Calculated properties

Q: What does r2SCAN ΔSCF on r2SCAN+rVV10 geometries give for a surface N atom (bonded to Si, and to W of the adsorbate; 0.1 Å below the adsorbate-free surface's top heavy atom) beside reacted WF6 (split into F4W (on N and Si) and 2 × F (on Si)) on pristine β-Si3N4(0001) (adsorbed at an areal density of 0.67/nm²) (remark: its lab check passed, but had no case like this; the surface is metastable, as it has a lower form; other products may be lower; less sure, as electrons probably drifted into a level that the hole pulls down)?
A: The N 1s core-electron binding energy (CEBE) from the adsorbate-free substrate's vacuum level on a scale anchored to one measured line is 404.49 eV, the N 1s core-level shift with respect to the substrate line is 1.85 eV and the N 1s final-state shift vs. the substrate line is -0.23 eV.

Q: What does r2SCAN ΔSCF on r2SCAN+rVV10 geometries give for an N atom (in C10H23MoN3; bonded to 2 C and Mo) of the adsorbed product of the step O-Mo(NtBu)2(NMe2)* + O → O-Mo(NtBu)2(NMeCH2)* + OH (earlier: Mo(NtBu)2(NMe2)2 binds at O-H and loses NMe2 as HNMe2) on (101)-oriented α-cristobalite SiO2 with a single-silanol surface concentration of 4.9 × 10¹⁴ cm⁻² (adsorbed at an areal density of 0.61/nm²) (remark: its lab check passed, but had no case like this; the product may have lower forms)?
A: The N 1s core-electron binding energy (CEBE) from the adsorbate-free substrate's vacuum level on a scale anchored to one measured line is 405.00 eV.

Q: What does r2SCAN ΔSCF on r2SCAN+rVV10 geometries give for an N atom (bonded to H and 2 Si, and to Hf of the surface) of intact adsorbed SiMe3(NHSiMe3) on bare (-111) surface of monoclinic HfO2 (adsorbed at an areal density of 0.76/nm²) (remark: its lab check passed, but had no case like this; at best metastable, as a reacted form is lower)?
A: The N 1s core-electron binding energy (CEBE) from the adsorbate-free substrate's vacuum level on a scale anchored to one measured line is 403.73 eV.

Task: estimate the r2SCAN ΔSCF on r2SCAN+rVV10 geometries result for an N atom (in C4H13N2Si; bonded to 2 C and Si, and to Al of the surface) of reacted SiH(NMe2)3 (split into C4H13N2Si (on Al and N) and C2H6N (on Al)) on bare AlN (10-10) substrate (adsorbed at an areal density of 1.08/nm²) (remark: its lab check passed, but had no case like this; other products may be lower).
Answer: N 1s core-electron binding energy (CEBE) from the adsorbate-free substrate's vacuum level on a scale anchored to one measured line 404.34 eV, N 1s core-level shift with respect to the substrate line 3.24 eV, N 1s CLS in the initial-state approximation, relative to the substrate peak 2.63 eV and N 1s final-state shift vs. the substrate line 0.61 eV